the gas-phase dissociative electron attachment e⁻ + ReO3Br → ReO3 + Br⁻ / ωB97M-V//ωB97X-D3(BJ) (remark: not checked against measurements) / thermochemical onset at 0 K: 0.17 eV
bare Al(111), surface Al atom (bonded to 6 Al, and to Cl of the adsorbate; 0.6 Å above the adsorbate-free surface's top heavy atom; one of 2 alike) beside the adsorbed product of the step MoCl4* → MoCl3* + Cl* (earlier: MoCl5 dissociates at its bond to Cl), coverage 0.91 per nm² / r2SCAN on r2SCAN+rVV10 geometries (remark: the product may have lower forms) / ground-state partial charge on Al from Bader analysis: 0.36 e / Al Bader charge (core-hole state, incl. hole charge): -1.02 e / difference between the highest and lowest initial-state Al 2p3/2 shifts of like atoms: 0.23 eV
gas-phase dissociative ionization e⁻ + BH(NMe2)2 → B(NMe2)2⁺ + H + 2 e⁻ / CCSD(T)//ωB97X-D3(BJ) (remark: not checked against measurements) / thermochemical onset at 0 K: 9.44 eV
zinc-blende GeSi (F-43m), P interstitial (P_i), ordered structure, +1 charge state / HSE06 (remark: from a small supercell, whose images affect the defect strongly; rough, as an atom is too loosely held to be harmonic) / k_stretch(P–Si) for the 3 nearest Si atoms: 4.1 eV/Å² / k_stretch(P–Ge) for the 3 nearest Ge atoms: 4.1 eV/Å²
ZrO2 (polar orthorhombic Pca2₁) doped with Ni on 9.38% of the cation sublattice and charge-balanced by vacancies on 4.69% of O sites, no applied stress, one quasirandom Zr29Ni3O61 supercell, lowest-energy route found for polarity inversion of 32 f.u., path unconstrained / HSE06 on r2SCAN+rVV10 geometries (remark: not checked against measurements; its saddle is one of uniform reversal) / ferroelectric switching barrier: 17.7 meV per formula unit
bare (110) face of molybdenum, reaction [C5H4N]* + Hf(NMe2)4 → NMe2* + [C5H4N]Hf(NMe2)3* (Hf(NMe2)4 = tetrakis(dimethylamido)hafnium) at a full inhibitor layer of pyridine (bound by pyridine → C5H4N* + ½ H2; 4.6 per nm²), less one molecule per cell,, 1.54 nm² periodic slab, gas held at 10 Pa / transition-state theory on r2SCAN+rVV10 (remark: not checked against measurements; from a constrained structure, not a true saddle; with estimated vibrations) / log10 of the attempt frequency for reaction from the adsorbed state in s⁻¹ at 250 °C: 9.1 / log10(k/s⁻¹) from the adsorbed state at 250 °C: -2.5
aqueous oxidation of the Ge-Ge bond of GeH2(GeH3)-GeH3 (a cluster model of germanium) by H2O2 with HF, 3 additional explicit water molecules, 1 M preassociated etchant, single-step oxidation / PBE0-D3(BJ)/SMD//B3LYP-D4 (remark: this method missed its lab check) / free energy of the pre-reaction complex with respect to the isolated reactants at 25 °C: 18.9 kJ/mol / Gibbs energy of the transition state relative to the separated reactants (2 Ge-O bonds form, Ge-Ge breaks, O-O breaks and H transfer, 25 °C): 146.3 kJ/mol / G(product complex) − G(separated reactants) at 25 °C: -323.0 kJ/mol
gaseous WHCl5⁻, doublet, anion of: pentachlorohydridotungsten / ωB97X-D3(BJ) / least positive Hirshfeld spin population of any chlorine atom: 0.01 / maximum Hirshfeld spin population on a single Cl atom: 0.07
low-density amorphous structure of InGaZnO4 at 5.53 grams per cubic centimetre, H atom (neighbours Ga at 1.63 Å (which has 3 O), Zn at 1.77 Å (4 O); nearest O at 2.59 and 2.61 Å) at an O vacancy holding one H (charge +1; as H on metal; the missing O was bonded to 1 In, 1 Ga and 1 Zn; nearest metals Ga at 1.7 Å, Zn at 2.0 Å, In at 2.3 Å, Ga at 2.8 Å and Ga at 3.3 Å) / HSE06 on r2SCAN geometries (remark: such values missed their lab check, which had only other elements; a learned potential made the glass; includes a lasting rearrangement of the glass) / ²H quadrupole coupling C_Q (eQV_zz/h): 0.071 MHz / quadrupolar asymmetry parameter ηQ: 0.33
orthorhombic Au1 La1 (Pnma), r2SCAN-relaxed structure, b < c < a / r2SCAN with spin–orbit coupling / ⟨vF⟩: 3.22 ×10⁵ m/s
Al3Sc (Pm-3m), Ti on Al's site / r²SCAN (remark: not checked against measurements) / Ti impurity formation energy, referenced to bulk Ti and bulk Al: 0.56 eV
amorphous Ga-Zn-O with Ga:Zn = 2:1, Ga atom (bonded to 5 O at 1.86 to 2.20 Å), defect-free, melt-quenched sample 1 / LAK on r2SCAN geometries (remark: such values missed their lab check; a learned potential made the glass) / nuclear quadrupole coupling constant C_Q of ⁷¹Ga: -23.7 MHz
otherwise H-covered 4H-SiC(000-1) with bilayer steps, band of the C-H stretch of CH bonded to three Si (one mode per cell) at the reacting site after the step SiH4(g) → SiH3* + H* (at an atom of a step's edge and the lower terrace's nearest (bare Si and bare C); with very narrow terraces), lateral cell size 2.6 nm² / rev-vdW-DF2 (remark: the product may have lower forms) / mean bond distance of the stretching bonds: 1.108 angstrom
amorphous Si3N4, surface groups: 4.3 NH2/nm² + 4.3 NH/nm², MoCl5 adsorbed on a full inhibitor layer of CF3C2H4SH (bound by CF3C2H4SH + NH2* → C3H4SF3* + NH3; 3.4 per nm²), less one molecule per cell,, lateral cell area: 1.16 nm² / r2SCAN+rVV10 (remark: not checked against measurements; one patch of a glass that a learned potential made; the reference layer relaxed to a lower form; the slab has a lower form) / adsorption energy for molecular (undissociated) adsorption, negative if favorable: -1.09 eV
silicon (Si), Si-Ge pair (Si_i–Ge_Si), charge -1, spin 1/2, about Cs symmetry, nucleus: Si with 4 Si at 2.36 to 2.37 Å, 2.94 Å from the atom with the most spin, mean of 2 alike / PBEsol on HSE06 geometries (remark: probably depends on the cell's size; sensitive to the k-mesh; the isotropic part lacks core polarization) / ²⁹Si Fermi contact term: -78.7 MHz / b(²⁹Si) (A∥ = a + 2b): -1.55 MHz
the reaction BH3* → BH2* + H* on Ni(111) / r2SCAN+rVV10//rev-vdW-DF2 (remark: not checked against measurements) / reaction energy at infinite separation of the adsorbed species: 0.09 eV
gaseous RhMe⁺, cation of: methylrhodium / ωB97M-V//ωB97X-D3(BJ) / GS spin multiplicity: 2
EI fragmentation W(CO)4(NH3) + e⁻ → [CO]⁺ + W(CO)3(NH3) + 2e⁻ (gas phase) / B2GP-PLYP-D3(BJ)//ωB97X-D3(BJ) (remark: not checked against measurements) / thermochemical onset at 0 K: 15.94 eV
gas-phase dissociative ionization e⁻ + SiMe2(vinyl) → SiMe(vinyl)⁺ + CH3 + 2 e⁻ / PBE0-D3(BJ)//ωB97X-D3(BJ) (remark: not checked against measurements) / thermochemical onset at 0 K: 10.30 eV
perovskite CaTiO3 with 1 Ga for Ti and 1 interstitial H in 8 formula units, lowest arrangement found, stress-free, space group P1, pseudocubic axes a ≤ b ≤ c / PBEsol on r2SCAN+rVV10 geometries (remark: this method missed its lab check) / electronic contribution to the permittivity along a: 5.81 / optical dielectric constant along the b axis: 5.85 / clamped-ion dielectric constant in the c direction: 5.76
SiMe3F adsorbed on bare NiSi(010), in the setting Pnma, whose b is the shortest axis, molecular adsorption, coverage 0.89 nm⁻² / r2SCAN+rVV10 (remark: the thin slab distorts; the surface is metastable, as it has a lower form; at best metastable, as a reacted form is lower in r2SCAN+rVV10) / minimum F-Ni distance between adsorbate F and surface Ni: 2.25 angstrom / largest Δr(Si–F) upon adsorption: 0.032 angstrom
aqueous cleavage of the Si-O bond of Si((CH2)3NH2)(OH)2-OSiH3 (a cluster model of a low-k film or a silane's monolayer) by HF, with 3 extra explicit water molecules and 1 M etchant, via an associative route / PBE0-D3(BJ)/SMD//B3LYP-D4 (remark: this method missed its lab check) / activation free energy at 25 °C (largest rise from the reactants or any earlier minimum): 58.0 kJ/mol / log10 of the pseudo-first-order Eyring rate constant per bond in s⁻¹ at 25 °C and 1 mol/L etchant: 2.6
InGaZnO4 (R3m) with Ge on 25% of the In sites (3.1×10²¹ cm⁻³), crystal with Ga and Zn in separate layers, periodic array of neutral dopants, at the undoped r2SCAN lattice, no spin-orbit coupling / TASK on r2SCAN geometries (remark: not checked against measurements) / ΔEV on doping (host-core aligned): 0.029 eV / valence-band-edge spectral weight after doping: 97 % / proportion of the VBM wavefunction residing on Ge: 0.0 % / shift of the conduction band minimum on doping, referenced to the host atomic cores: -0.440 eV / conduction-band-edge spectral weight after doping: 92 % / Ge character of the CBM: 9.3 %
amorphous Si3N4 with one added Ba atom, net charge 0, mean of the cells / r2SCAN+rVV10 on r2SCAN geometries (remark: not checked against measurements; a learned potential made the glass; the guest binds to a flaw of the glass in some cells; a lower path may be missing) / migration barrier over 10 Å from the lowest-energy site: 8.12 eV